formula & space group & functional & second-order elastic constant C44 [GPa] & Poisson's ratio νH in the Hill approximation \\
\hline
GaInSSe & R3m & PET-OMAD-S+D3(BJ) (machine-learned potential) & 6.32 & 0.332 \\